According to WC, tetragonal Rb₂Cs₂OBr₂ (I4/mmm, tetragonal) has a calculated min. direct gap of 0.553 eV.